DFT results

[r²SCAN] orthorhombic Hf3O3N2 (space group No. 36), V_Hf^× defect, Hf-rich: formation enthalpy = 10.40 eV
[r²SCAN+rVV10] rhombohedral BaBi2S4 (space group No. 166), V_Bi^× defect, Bi-rich: formation enthalpy = 3.25 eV
[r²SCAN+U] triclinic K14Ni8Sn9O32 (space group No. 1), V_Sn^× defect, Sn-rich: formation enthalpy = 1.52 eV
[r²SCAN] rhombohedral Mg3Ni4ScTi8O24 (space group No. 148), V_O^× defect, O-rich: formation enthalpy = 5.76 eV
[r²SCAN] hexagonal Nb4CuC2 (space group No. 194), V_C^× defect, C-rich: formation enthalpy = 2.86 eV
[r²SCAN+rVV10] cubic Cd16TeS15 (space group No. 229), V_Cd^× defect, Cd-rich: formation enthalpy = 2.53 eV
[r²SCAN] Nb3In (space group Pm-3n), neutral Nb vacancy, Nb-rich: formation enthalpy = 1.88 eV
[r²SCAN+rVV10] Ca4Sc7HfZr4AsS23 (space group P1), neutral S vacancy, S-rich: formation enthalpy = 4.01 eV
[r²SCAN] trigonal SrSnTe2 (space group No. 164), V_Sr^× defect, Sr-rich: formation enthalpy = 4.40 eV
[r²SCAN] hexagonal WSi2N4 (space group No. 194), V_N^× defect, N-rich: formation enthalpy = 5.12 eV
[r²SCAN] orthorhombic BaPtSn2 (space group No. 63), V_Ba^× defect, Ba-rich: formation enthalpy = 2.76 eV
[r²SCAN] orthorhombic ScCrO3 (space group No. 62), V_Sc^× defect, Sc-rich: formation enthalpy = 9.62 eV
[r²SCAN] triclinic Ca8Mg7Ge9O32 (space group No. 1), V_Ge^× defect, Ge-rich: formation enthalpy = -0.83 eV
[r²SCAN+U] monoclinic SrNiO3 (space group No. 12), V_O^× defect, O-rich: formation enthalpy = 0.16 eV
[r²SCAN] cubic Sc7Co12Ni5 (space group No. 215), V_Ni^× defect, Ni-rich: formation enthalpy = 1.55 eV
[r²SCAN] rhombohedral PbHfO3 (space group No. 161), V_O^× defect, O-rich: formation enthalpy = 5.59 eV
[r²SCAN] monoclinic Hf3NiPdPtAlSnSb (space group No. 8), V_Ni^× defect, Ni-rich: formation enthalpy = 2.79 eV
[GGA-PBEsol] tetragonal KHf2N3 (space group No. 139), V_N^× defect, N-rich: formation enthalpy = 3.74 eV
[r²SCAN] monoclinic Mg2Zn22S23 (space group No. 6), V_Zn^× defect, Zn-rich: formation enthalpy = 0.74 eV
[r²SCAN] Ba3Ir2O7 (space group I4/mmm), neutral O vacancy, O-rich: formation enthalpy = 3.14 eV
[r²SCAN] orthorhombic Ca(N3)2 (space group No. 70), V_N^× defect, N-rich: formation enthalpy = 0.64 eV
[r²SCAN] triclinic Nd7CO10 (space group No. 2), V_Nd^× defect, Nd-rich: formation enthalpy = 6.49 eV
[r²SCAN] double perovskite Ba2MgMoO6, V_O^× defect, O-rich: formation enthalpy = 4.94 eV
[r²SCAN+U] monoclinic K2Ni2Si2O7 (space group No. 12), V_O^× defect, O-rich: formation enthalpy = 5.63 eV